GGA-PBEsol run on AgBiSb2Te4 (I4/mmm) (remark: doubtful: the cell and its end members may not have kept one structure) finished: ΔH_mix relative to AgSb3Te4 (I4/mmm) and AgBi3Te4 (I4/mmm) = -1.115 meV atom⁻¹